Computed values

Task: estimate the HSE06-D3(BJ)//r²SCAN+rVV10 result for the reaction O-H* + In(NMe2)3 → O-In(NMe2)2* + HNMe2 (first ligand exchange) on hydroxylated α-Al2O3(0001) slab carrying 15.3 bridging OH groups per square nanometre (1.37 nm² surface cell).
Answer: lowest unoccupied orbital energy of the slab on the vacuum scale after the step, once any gaseous product has left -1.02 eV

Task: estimate the HSE06-D3(BJ)//r²SCAN+rVV10 result for the reaction O-H* + NbF5 → O-NbF4* + HF (first ligand exchange) on hydroxylated monoclinic HfO2(-111), with 2.3 terminal OH and 2.3 bridging OH per nm² (1.31 nm² cell).
Answer: lowest unoccupied orbital energy of the slab on the vacuum scale after the step, once any gaseous product has left -3.34 eV

Q: What does r²SCAN+rVV10 give for the reaction Si-H* + Al(NMe2)3 → Si-Al(NMe2)2* + HNMe2 (ligand exchange on a hydrogen-ended surface) on H/Si(100)-(2×1) with one H at each end of every dimer (1.18 nm² surface cell) (remark: its k-points omit Γ, so the gap may be too wide)?
A: The lowest unoccupied orbital energy of the slab on the vacuum scale after the step, once any gaseous product has left is -3.19 eV.

Task: estimate the HSE06-D3(BJ)//r²SCAN+rVV10 result for the etch step (*O)3SiF + HF(g) + H2O(g) → (*O)2SiF2 + *OH + H2O(g) (HF breaking the Si-O back bond, with H2O as the proton's relay; biaxially strained by +2%) on (101)-oriented α-cristobalite SiO2 with 4.9 single surface silanol groups per square nanometer (1.70 nm² supercell).
Answer: bottom of the slab's unoccupied states relative to vacuum at the end of the step, with any evolved gas removed -1.37 eV

Q: What does r²SCAN+rVV10 give for the etch step (*Ge)SiCl3 + H2O(g) → *GeH + SiCl3(OH)(g) (H2O breaking the last Si-Ge back bond) on H-Ge(111) surface with each top Ge atom singly terminated (1.25 nm² supercell) (remark: its k-points omit Γ, so the gap may be too wide)?
A: The bottom of the slab's unoccupied states relative to vacuum at the end of the step, with any evolved gas removed is -3.20 eV.

Task: estimate the HSE06-D3(BJ)//r²SCAN+rVV10 result for the etch step (*C)3Si• + PF5(g) → (*C)3SiF + PF4(g) (the dangling bond taking F from PF5) on 4H-SiC(0001), with one H on each top Si atom (0.98 nm² cell) (remark: on the hexagonally stacked one of this polytype's two terraces).
Answer: bottom of the slab's unoccupied states relative to vacuum at the end of the step, with any evolved gas removed -3.29 eV